Calculated properties

F diffusion toward the bulk at the Ru/Si-terminated (110) face of RuSi in the CsCl-type structure, the most weakly bound atom of an adsorbed layer of 5.5 F atoms/nm² (4 per cell), with the others left on the surface, from its most stable site on the surface to that 2.15 to 4.3 Å deep by rev-vdW-DF2 + harmonic transition-state theory (remark: not checked against measurements; metastable, as a structure with another adatom moved lies lower; a lower route may have been missed; a lower minimum on the outer side makes the barrier from there higher; the saddle leads to a state with a displaced host atom; the saddle leads to a state with another adatom moved) → base-10 logarithm of the rate constant in s⁻¹ at 200 °C -37.5, base-10 logarithm of the rate constant in s⁻¹ at 300 °C -28.9, base-10 logarithm of the rate constant in s⁻¹ at 400 °C -22.9
migration of the O atom from a deeper site toward the Si-terminated (10-12) surface of NbSi2, absorbed O (up to 2.15 Å deep) to adsorbed, each in its lowest-energy site, 1.0 atoms/nm² by BEEF-vdW + harmonic transition-state theory on rescaled rev-vdW-DF2 geometries and vibrations (remark: not checked against measurements; the saddle leads to a state with a displaced host atom) → base-10 logarithm of the rate constant in s⁻¹ at 200 °C 11.9, base-10 logarithm of the rate constant in s⁻¹ at 300 °C 12.1, base-10 logarithm of the rate constant in s⁻¹ at 400 °C 12.2
migration of the P atom from a deeper site toward the Si-terminated (10-12) surface of TaSi2, absorbed P (up to 2.15 Å deep) to adsorbed, each in its lowest-energy site, 1.0 atoms/nm² by r2SCAN+rVV10 + harmonic transition-state theory on rescaled rev-vdW-DF2 geometries and vibrations (remark: not checked against measurements; a host atom moved far off its site; metastable, as a structure with a displaced host atom lies over 1 eV lower; rough, as the saddle is mainly a motion of other atoms) → base-10 logarithm of the rate constant in s⁻¹ at 200 °C 9.2, base-10 logarithm of the rate constant in s⁻¹ at 300 °C 9.8, base-10 logarithm of the rate constant in s⁻¹ at 400 °C 10.3
outward hopping of O atoms at the stepped (211) facet of Ir, 15.1 at./nm² of adsorbed O (11 per simulation cell), weakest-bound atom migrating from the deeper (2.15–4.3 Å) to the shallower (≤ 2.15 Å) subsurface region, most stable site in each, others as surface spectators by r2SCAN+rVV10 + harmonic transition-state theory on rescaled rev-vdW-DF2 geometries and vibrations (remark: not checked against measurements) → base-10 logarithm of the rate constant in s⁻¹ at 200 °C -6.1, base-10 logarithm of the rate constant in s⁻¹ at 300 °C -2.7, base-10 logarithm of the rate constant in s⁻¹ at 400 °C -0.3
Zn2SiO4 with an amorphous structure, reaction Zn-O + CH3OH → Zn-OCH3 + H-O of one molecule with one Zn-O bond, one typical site with d(Zn–O) = 1.97 Å, CN(attacked Zn) = 4 O, CN(leaving O) = 1 Si + 2 Zn, angles at O = 117° and 130° to this bond by transition-state theory on r2SCAN+rVV10 (remark: not checked against measurements; a learned potential made the glass; other bonds change too; may be several orders of magnitude too high; the search is unsure in glasses with a metal; rough, as the saddle's unstable mode wasn't resolved; leaves out any barrier to the bond's final parting; no tunnelling or back reaction) → log₁₀ of the elementary-step rate constant in s⁻¹ once the molecule has reached the bond, at 25 °C -13.5
outward migration of oxygen at the Al/Ru-terminated (110) surface of RuAl, 10.5 at./nm² of adsorbed O (8 per simulation cell), weakest-bound atom migrating from the deeper (2.15–4.3 Å) to the shallower (≤ 2.15 Å) subsurface region, most stable site in each, others as surface spectators by BEEF-vdW + harmonic transition-state theory on rescaled rev-vdW-DF2 geometries and vibrations (remark: not checked against measurements) → base-10 logarithm of the rate constant in s⁻¹ at 200 °C 3.2, base-10 logarithm of the rate constant in s⁻¹ at 300 °C 4.9, base-10 logarithm of the rate constant in s⁻¹ at 400 °C 6.1
inward diffusion of N at the Al-terminated γ-TiAl(110) surface, indices of the four-atom cell, 1.5 N atoms/nm², from its most stable site up to 2.15 Å deep to that 2.15 to 5 Å deep by RPBE + harmonic transition-state theory on rescaled rev-vdW-DF2 geometries and vibrations (remark: not checked against measurements) → base-10 logarithm of the rate constant in s⁻¹ at 200 °C -11.1, base-10 logarithm of the rate constant in s⁻¹ at 300 °C -6.9, base-10 logarithm of the rate constant in s⁻¹ at 400 °C -3.9
La2O3 with an amorphous structure, reaction La-O + H2 → La-H + H-O of one molecule with one La-O bond, at one 2.44 Å bond chosen for a low-lying TS, where the attacked La has 6 O neighbors and the leaving O has 4 La, at 90°, 119° and 137° to the bond by transition-state theory on r2SCAN+rVV10 (remark: not checked against measurements; a learned potential made the glass; the search is unsure in glasses with a metal; the attacked bond doesn't fully break; no tunnelling or back reaction) → log₁₀ of the elementary-step rate constant in s⁻¹ once the molecule has reached the bond, at 400 °C 12.6, reaction rate per bond at 400 °C in equilibrium with a gas reservoir at 1 bar (log10 of the value in s⁻¹) 5.4, log₁₀ of the elementary-step rate constant in s⁻¹ once the molecule has reached the bond, at 900 °C 12.6, reaction rate per bond at 900 °C in equilibrium with a gas reservoir at 1 bar (log10 of the value in s⁻¹) 6.0
outward hopping of H atoms at the stepped (211) facet of Rh, outward hop (≤2.15 Å deep → surface) of the weakest-bound H from a 9.9 nm⁻² layer (7 per cell), most stable site to most stable site, other adatoms kept on the surface, no tunneling correction by r2SCAN+rVV10 + harmonic transition-state theory on rescaled rev-vdW-DF2 geometries and vibrations (remark: not checked against measurements; the slab may have a lower magnetic state; the saddle leads to a state with another adatom moved) → base-10 logarithm of the rate constant in s⁻¹ at 200 °C 10.5, base-10 logarithm of the rate constant in s⁻¹ at 300 °C 10.9, base-10 logarithm of the rate constant in s⁻¹ at 400 °C 11.2
Ta2O5 with an amorphous structure, reaction Ta-O + CH3OH → Ta-OCH3 + H-O of one molecule with one Ta-O bond, for cleavage of one 1.97 Å bond chosen for its low transition- and final-state energies, with attack on Ta bound to 6 O and the leaving O bridging 2 Ta at 171° by transition-state theory on r2SCAN+rVV10 (remark: not checked against measurements; a learned potential made the glass; other bonds change too; the search is unsure in glasses with a metal; the attacked bond doesn't fully break; no tunnelling or back reaction) → log₁₀ of the elementary-step rate constant in s⁻¹ once the molecule has reached the bond, at 400 °C 10.9, reaction rate per bond at 400 °C in equilibrium with a gas reservoir at 1 bar (log10 of the value in s⁻¹) 2.6, log₁₀ of the elementary-step rate constant in s⁻¹ once the molecule has reached the bond, at 900 °C 12.0, reaction rate per bond at 900 °C in equilibrium with a gas reservoir at 1 bar (log10 of the value in s⁻¹) 3.0
migration of the O atom from a deeper site toward the Si-terminated (021) surface of ZrSi2, axes c < a < b, the most weakly bound atom of an adsorbed layer of 4.9 O atoms/nm² (3 per cell), with the others left on the surface, from its most stable site up to 2.58 Å deep to that on the surface by BEEF-vdW + harmonic transition-state theory on rescaled rev-vdW-DF2 geometries and vibrations (remark: not checked against measurements) → base-10 logarithm of the rate constant in s⁻¹ at 200 °C 5.4, base-10 logarithm of the rate constant in s⁻¹ at 300 °C 6.7, base-10 logarithm of the rate constant in s⁻¹ at 400 °C 7.6
inward diffusion of F at the Si-terminated NiSi2(111) surface, the most weakly bound atom of an adsorbed layer of 5.9 F atoms/nm² (3 per cell), with the others left on the surface, from its most stable site up to 2.58 Å deep to that 2.58 to 5.16 Å deep by r2SCAN+rVV10 + harmonic transition-state theory on rescaled rev-vdW-DF2 geometries and vibrations (remark: not checked against measurements; a whole plane shifted sideways, so it may depend on the slab's size) → base-10 logarithm of the rate constant in s⁻¹ at 200 °C 0.2, base-10 logarithm of the rate constant in s⁻¹ at 300 °C 2.4, base-10 logarithm of the rate constant in s⁻¹ at 400 °C 3.9